Within HSE06 (partly with r2SCAN force constants) + T-matrix and Boltzmann transport, La on C's site in 4H-SiC [P63mc] (4H polytype, hexagonal (h) C site, charge +2, 1 unpaired electron, La relaxed off the site, no free-carrier scattering, 1e20 defects/cm³, averaged over directions) (remark: the same calculation in r2SCAN missed its lab check on dopants that give free carriers; the defect's scattering is probably a little low; leaves out scattering by the defect's spin or reorientation; from a small supercell, whose images affect the defect strongly) is found to have a lattice thermal conductivity (LTC) at T = 200 K of 166 W/m-K, a lattice thermal conductivity (LTC) at T = 400 K of 96.1 W/m-K and a lattice thermal conductivity (LTC) at T = 600 K of 73.0 W/m-K.

Within PBEsol (partly with r2SCAN force constants) + T-matrix and Boltzmann transport, interstitial Zn (Zn_{i}) in α-gallium(III) oxide [R-3c, rhombohedral] (charge +2, no free-carrier scattering, 1e20 defects/cm³, averaged over directions) (remark: the same calculation in r2SCAN missed its lab check on dopants that give free carriers; the defect's scattering is probably a little low) is found to have a lattice thermal conductivity (LTC) at T = 200 K of 18.5 W/m-K, a lattice thermal conductivity (LTC) at T = 400 K of 9.24 W/m-K and a lattice thermal conductivity (LTC) at T = 600 K of 6.36 W/m-K.